Simulation summary

Within HSE06 (relaxed in HSE06), Cl on O's site in amorphous InGaZnO4 of low density (5.24 g/cm³) (at an O site originally bonded to Ga at 1.82 Å, Ga at 1.89 Å, Zn at 2.03 Å) (remark: a learned potential made the glass; not checked against measurements; one site in one model) is found to have a V_O filling energy per ½Cl$_2$ (charge 0 vacant, +1 occupied, ε$_F$ at the CBM, negative if energy is released) of -2.77 eV and a V_O filling energy per ½Cl$_2$ (charge +2 vacant, +1 occupied, ε$_F$ at the CBM, negative if energy is released) of -2.39 eV. the Cl_O defect in a-In-Ga-Zn-O with a cation ratio of In:Ga:Zn = 1:3:2 (averaged over sites) was studied in DFT-HSE06 (remark: a learned potential made the glass; not checked against measurements), where its V_O filling energy per ½Cl$_2$ (charge 0 vacant, +1 occupied, ε$_F$ at the CBM, negative if energy is released) equals -0.95 eV and its V_O filling energy per ½Cl$_2$ (charge +2 vacant, +1 occupied, ε$_F$ at the CBM, negative if energy is released) equals -1.62 eV.